Computed values

Formula & Case & Functional & Product bond length r(B–N) for the newly formed bond [Å] & Product bond length r(Cl–Si) for the newly formed bond [Å] \\
\hline
bare β-Si3N4(0001) & reaction BCl3 → BCl2* + Cl* (dissociative adsorption), 1.50 nm² cell & r2SCAN+rVV10 & 1.39 & 2.03 \\